C3H4N4 (space group P-1)
functional: r2SCAN+rVV10
energy above hull (E_hull): 246 meV atom⁻¹
E_coh: 4.66 eV atom⁻¹
mass density: 1.60 g/cm³